## orthorhombic CaCuAg2Al2 (Cmmm)
DFT-r2SCAN results
orbital-resolved DOS at EF for Ca 3d (eV⁻¹ per Ca atom): 0.46
orbital-resolved DOS at EF for Cu 3d (eV⁻¹ per Cu atom): 0.068
orbital-resolved DOS at EF for Ag 4d (eV⁻¹ per Ag atom): 0.049
orbital-resolved DOS at EF for Al 3p (eV⁻¹ per Al atom): 0.38

## tetragonal V5Rh4Pd (P4/mmm)
DFT-r2SCAN results
average Bader charge of V: 1.02 e
average Bader charge of Rh: -1.04 e
average Bader charge of Pd: -0.93 e

## tetragonal CrSnIrO6 (P42nm)
r2SCAN+U results
absolute value of the spin moment μS at the Cr site (SOC included): 2.31 μ_B
absolute value of the spin moment μS at the Ir site (SOC included): 0.67 μ_B
net μ_spin (SOC): 1.16 μB per formula unit

## CrMnRu4 (Amm2)
DFT-r2SCAN results
K0: 229 GPa

## hexagonal UCoGa (P-62m)
DFT-r2SCAN results
N(EF): 0.68 per eV per atom

## Ge
r2SCAN + spin-orbit coupling results
energy separation between the VBM and the split-off band: 0.29 eV
spin splitting ΔEVB: 0.00 meV
coefficient α of the SOC-induced valence-band spin splitting: 0.00 eV Å
CB spin splitting: 0.00 meV
conduction band spin splitting parameter αc: 0.00 eV Å

## monoclinic CsFeP2S7 (C2)
r2SCAN+rVV10 shifted to the HSE06 gap results
zero-frequency electronic refractive index: 2.29
high-frequency dielectric constant ε∞: 5.26
real refractive index (589 nm): 2.53
long-wavelength birefringence: 0.221
birefringence (λ = 589 nm): 0.404
lowest photon energy with direct absorption coefficient α_dir ≥ 1 μm⁻¹: 2.24 eV

## hexagonal BaTcH9 (P63/mmc)
DFT-r2SCAN results
electron density-of-states effective mass: 1.5 m0
electron effective density of states (Nc) at 300 K: 4.4e+19 per cm³
gap to the next-higher conduction band: 0.98 eV
effective mass (holes): 1.1 m0
mdh*: 1.7 m0
effective density of states for holes at T = 300 K: 5.7e+19 per cm³

## tetragonal MgZrRh4Zn2 (P4/mmm)
DFT-r2SCAN results
absorption cross section per unit volume of a small sphere in water from 400 to 700 nm: 13 μm²/μm³
absorption cross section per unit volume of a small sphere in water from 700 to 1350 nm: 5.9 μm²/μm³

## rhombohedral Ag3Mn3VS8 (R-3m)
DFT-r2SCAN results
Ag-site Vzz: -2.12 ×10²¹ V/m²
EFG asymmetry parameter η at the Ag site: 0.15
Mn-site Vzz: -0.28 ×10²¹ V/m²
EFG asymmetry parameter η at the Mn site: 0.63
Mn quadrupolar coupling magnitude: 2.23 MHz
Mn NQR frequency ν_NQR (highest line): 0.628 MHz

## monoclinic Tl2Cu2UTe4 (C2/m)
r2SCAN+rVV10 results
magnetic moment per atom: 0.00 μB/atom

## rhombohedral Cs2LiNp3O12 (R-3m)
r2SCAN shifted to the HSE06 gap results
RI at 589 nm (polarization ⊥ c): 2.28
c-axis refractive index at 589 nm: 2.05

## tetragonal ordered InSb0.5P0.5 (I-42d)
r2SCAN+rVV10 results
V/N: 29.7 A^3/atom

## RbNaCuBr4 (P-1)
r2SCAN+U+rVV10 results
average Bader charge of Rb: 0.86 e
average Bader charge of Na: 0.87 e
average Bader charge of Cu: 0.74 e
average Bader charge of Br: -0.62 e

## tetragonal PdPtAuZn (P4mm)
DFT-r2SCAN results
N(EF): 0.30 per eV per atom

## orthorhombic RhPd2Al2 (Cmmm)
DFT-r2SCAN results
average Bader charge of Rh: -2.07 e
average Bader charge of Pd: -1.04 e
average Bader charge of Al: 2.07 e